Task: estimate the DFT-r2SCAN result for a complex of hydrogen with silicon-site boron close to where Si4O5N2 meets (001)-oriented Si (1.1 angstroms inside the silicon from interface 1) (remark: one site in one model; not checked against measurements).
Answer: BE w.r.t. interstitial H at 5.5 Å into Si (BE > 0 if bound, EF = E_VBM of Si) 1.54 eV, Eb (relative to H_i at 5.5 Å depth in Si, EF = EV + Eg/2 of Si, positive if bound) 2.29 eV and binding energy with respect to the hydrogen interstitial 5.5 Å deep in the silicon (positive when bound) for a Fermi level at the silicon conduction band edge 1.98 eV